First-principles data

HSE06 hybrid DFT gives the (010) surface of Cs2Al2As2O7 in Imm2 (ending in AlO over As, from the bulk band edges) an electron affinity χ of 2.0 eV.

HSE06 hybrid DFT gives the (0001) facet of V2HoK3O8 in P-3m1 (outermost layer a half-occupied layer of K, subsurface O, from the bulk band edges) (remark: 4f levels left out) an electron affinity χ of 2.2 eV.

r2SCAN meta-GGA predicts that the (11-20) facet of Zn3Cu6As4S12 in R3 (outermost layer S, subsurface Cu and ZnS, from the bulk band edges) has an electron affinity χ of 4.3 eV.

r2SCAN meta-GGA gives the (100) facet of titanite-type AlCaSiO4F (outermost layer O, subsurface O and CaAlSiF, from the bulk band edges) an electron affinity χ of 1.2 eV.

r2SCAN+U gives the (100) facet of Ruddlesden–Popper FeSr2O3F (outermost layer FeSr2O3F, subsurface FeSr2O3F, from the bulk band edges) an electron affinity χ of 1.2 eV.

r2SCAN+rVV10 gives the (130) facet of Ca4GeSe5 in I4 (outermost layer Ca4GeSe5, subsurface Ca4GeSe5, from the bulk band edges) an electron affinity χ of 2.3 eV.

HSE06 hybrid DFT gives the (001) surface of anti-Ruddlesden-Popper Ba4Sb2O in I4/mmm (ending in Ba over Sb, from the bulk band edges) an electron affinity χ of 2.6 eV.

HSE06 hybrid DFT predicts that the (11-1) surface of AgInSeS in Cc (ending in Se over In, from the bulk band edges) has an electron affinity χ of 4.8 eV.

r2SCAN+U predicts that the (100) facet of NiNb2O6 (nickel niobate) in P42/mnm (outermost layer 3 O, subsurface NiNb2, from the bulk band edges) has an electron affinity χ of 5.5 eV.

HSE06 hybrid DFT predicts that the (10-1) facet of Sc2Ba2O5 in C2/c (outermost layer ScO, subsurface O, from the bulk band edges) has an electron affinity χ of 1.4 eV.

HSE06 hybrid DFT predicts that the (010) facet of La2SiO4Se in Pbcm (outermost layer La, subsurface 2 O, from the bulk band edges) has an electron affinity χ of 0.6 eV.

HSE06 hybrid DFT predicts that the (010) facet of BiYO4 in P2/c (outermost layer 2 O, subsurface Y, from the bulk band edges) has an electron affinity χ of 6.5 eV.